Task: estimate the r²SCAN+rVV10 result for monoclinic CaCu2SSe [C2/m].
Answer: cell volume per atom 18.0 Å³ per atom

Q: What does DFT (PBEsol) give for cubic Ga4NbNi4Ta3 [P-43m] (remark: doubtful: the gap is so narrow that the bands may be inverted)?
A: The effective mass of electrons is 0.27 m0.

Q: What does DFT (PBEsol) give for orthorhombic BeP2Si [Pna21] (remark: doubtful)?
A: The static εr is 10.9.

Task: estimate the r²SCAN+SOC result for PbZn3TeSe3 [Pm].
Answer: cell volume per atom 27.0 Å³ per atom